Calculated properties

crystal & symmetry & method & average volume per atom [A^3/atom] \\
\hline
rhombohedral In$_{3}$Ga$_{2}$Al$_{2}$P$_{7}$ & R3m & PET-OMat-S+D3(BJ) (machine-learned potential) & 22.4 \\